DFT results

Task: estimate the DD-PBE0 result for SiO2 in P1.
Answer: computed band gap 10.93 eV
Experimentally, SiO2 (quartz, P3121) has a band gap of 9.0 eV (approximate).

Q: What does MN12-SX give for TaMoAuPt in Pmmm (in the TaMoRhPt lattice)?
A: The computed band gap is 0.00 eV.

Q: What does HSE03 give for Rh₂Ni₃ in Immm (biaxially strained by -1% in the (100) plane)?
A: The computed band gap is 0.00 eV.

Task: estimate the HSE06 result for ZrGe in Cmcm.
Answer: computed band gap 0.00 eV
In experiments on ZrGe (Pnma), the band gap is 0 eV (metallic, no gap).

Task: estimate the r²SCAN result for NbPdS2 in R-3m.
Answer: computed band gap 0.00 eV

Q: What does HSE06 give for La₃N₂S in C2/m?
A: The computed band gap is 0.00 eV.

Task: estimate the HSE06 result for ordered Cd₀.₅Zn₀.₅Se₀.₅Te₀.₅ in P3m1 (biaxially strained by -1.5% in the (0001) plane).
Answer: computed band gap 1.02 eV

Q: What does HSE06 give for V₃Mo₃Sn₂ in R32?
A: The computed band gap is 0.00 eV.

Task: estimate the optB88-vdW result for Si₅C in I4̄m2.
Answer: computed band gap 0.00 eV

Task: estimate the PBEsol result for BaCaPtGa in R3m.
Answer: computed band gap 0.00 eV

Q: What does vdW-DF-C09 give for 2H-WS2 in P63/mmc (at 1.5 GPa)?
A: The computed band gap is 0.73 eV.
Experimentally, WS2 (P63/mmc) at ambient pressure has a band gap of 1.35 eV (indirect).

Task: estimate the HSE06+D3(BJ) result for TeS₂ in C2 (biaxially strained by +3.6% in the (100) plane).
Answer: computed band gap 1.54 eV

Q: What does HISS give for HfW2O8 in P-3m1?
A: The computed band gap is 6.08 eV.

Q: What does HSE03 give for ordered PbSi₀.₅Ge₁.₅ in P3m1?
A: The computed band gap is 0.00 eV.

Q: What does HSE12 give for Pb₂Ge₃ in R3m (in the Sn₂Ge₃ lattice)?
A: The computed band gap is 0.00 eV.

Q: What does HSE06 give for NaLi₂SbBr₆ in R3̄?
A: The computed band gap is 3.71 eV.